DFT results

1. Y_Hf–V_O pair at the 180° domain wall lying in the (010) plane of the polar o-phase (Pca2₁) of HfO2, with the tetragonal pattern reversed and the polar layers in register, which is locally Pbca, charge +1, defect at (0, 0, 0) and (0.25, -0.25, -0.25) of the non-polar parent's cell, 3-fold O site, one defect per 53 Å² of wall: r2SCAN on r2SCAN+rVV10 geometries (remark: not checked against measurements; the defect partly reverses its neighbours; the defect changes its form as the wall passes; uncorrected for its images' field, which can attract the wall) magnitude of ΔE between the domains on either side of the wall 0.082 eV
2. lanthanum on the hafnium sublattice at the 90-degree head-to-tail (011) domain wall in Pca21-phase HfO2, a twin that exchanges b and c, by the operation (a,c,b), charge -1, defect at (0.5, 0.5, 0) of the non-polar parent's cell, one defect per 74 Å² of wall: PBEsol on r2SCAN+rVV10 geometries (remark: not checked against measurements; the two domains differ here, though by symmetry they shouldn't; the periodic cell distorts the wall's potential step; uncorrected for its images' field, which can attract the wall) magnitude of ΔE between the domains on either side of the wall 0.067 eV
3. Zr dopant on the Hf site at the 180° (100) domain wall in orthorhombic Pca2_1 HfO2, with the tetragonal pattern kept and the polar layers in register, charge 0, defect at (0, 0, 0) of the non-polar parent's cell, one defect per 51 Å² of wall: r2SCAN on r2SCAN+rVV10 geometries (remark: not checked against measurements) magnitude of ΔE between the domains on either side of the wall 0.001 eV
4. Sr_Hf–V_O pair at the 180° domain wall lying in the (010) plane of the polar o-phase (Pca2₁) of Hf0.5Zr0.5O2, with the tetragonal pattern kept and the polar layers in register, cations ordered in planes that alternate along c, charge 0, defect at (0, 0, 0) and (0.25, -0.25, 0.25) of the non-polar parent's cell, 3-fold O site, one defect per 53 Å² of wall: r2SCAN+rVV10 (remark: not checked against measurements; the defect partly reverses its neighbours; the defect changes its form as the wall passes) magnitude of ΔE between the domains on either side of the wall 1.031 eV
5. Al_Hf–V_O pair at the 180° domain wall lying in the (100) plane of the polar o-phase (Pca2₁) of Hf0.5Zr0.5O2, with the tetragonal pattern reversed and the polar layers in register, cations ordered in planes that alternate along c, charge +1, defect at (0, 0, 0) and (-0.25, -0.25, -0.25) of the non-polar parent's cell, 3-fold O site, one defect per 51 Å² of wall: LDA on r2SCAN+rVV10 geometries (remark: not checked against measurements; the defect changes its form as the wall passes; the defect's form is only metastable; uncorrected for its images' field, which can attract the wall) magnitude of ΔE between the domains on either side of the wall 0.073 eV